Computed values

We ran r2SCAN+D3(BJ) on a sheet of LiH₂N (C2/c) (thickness of 2 layers) and found that its ionization potential is 4.6 eV.
We ran LDA on the (100) face of Pb₄SnSe₅ (lead tin selenide) (C2/m) (slab thickness = 12.4 Å) and found that its ionization potential is 4.8 eV.
When the (100) face of Cs₂AuMnBr₆ (cesium gold manganese bromide) (I4/mmm) (slab thickness = 15.4 Å) is calculated with PBEsol, the ionization potential is 5.9 eV.
We ran HLE16 on the (112̄0) face of CsMgTlCl₆ (cesium magnesium thallium chloride) (P312) (slab thickness = 6.6 Å) and found that its ionization potential is 8.6 eV.
When Se at the Te position in a sheet of GeTe (x_Se = 6.25%) is calculated with r2SCAN (remark: doubtful), the ionization potential is 5.6 eV.
We ran r2SCAN on a (100)-oriented GaB₄As₅ surface (Imm2) (slab thickness = 6.9 Å) and found that its ionization potential is 5.4 eV.
We ran sX-LDA on the (001) surface of SrPb2F6 (Immm) (12.4 Å film) and found that its ionization potential is 7.4 eV.
When a sheet of Mo2STe3 (C2/m) (1 layer) is calculated with HISS+SOC (remark: doubtful), the ionization potential is 5.6 eV.